DFT results

NdGaSb2 in I-42d / r²SCAN+rVV10 / theoretical density 7.19 g/cm^3 / decomposition energy ΔE_d (compound minus competing phases) 44 meV atom⁻¹ / DOS at the Fermi level 0.22 per eV per atom [measured: NdGaSb2 (tetragonal, I41/amd): density = 7.209 g/cm³ (single crystal, calculated from X-ray cell)]
Sc5Sb4Te in C2/m / r²SCAN+rVV10 / magnetic moment 0.0 μ_B/atom